[GGA-PBEsol] ScIn2AlO6 [R3], +1% uniaxial strain along [1-100]: average lateral strain = -0.325 %
[GGA-PBEsol] marcasite-type RuSb₂, ε_biax = +0.75% in the (100) plane: maximum first-shell bond length around ruthenium = 2.651 Å, (100) out-of-plane strain = -0.534 %